Computed values

formula & case & functional & a$_{iso}$(¹¹B) [MHz] & axial part b of the boron-11 hyperfine tensor (where A∥ = a + 2b) [MHz] & boron-11 quadrupole coupling constant (QCC) [MHz] & N↑ − N↓ in the atom's Voronoi cell [electrons] \\
\hline
h-boron nitride & N$_\text{B}$–C$_\text{B}$ pair, at the measured lattice, charge 0, spin 1/2, about C1 symmetry, nucleus: B with 3 N at 1.43 to 1.44 Å, 2.42 Å from the atom with the most spin, the higher in isotropic coupling's size of 2 such & PBEsol on HSE06 geometries & 15.8 & 2.59 & 3.32 & 0.018 \\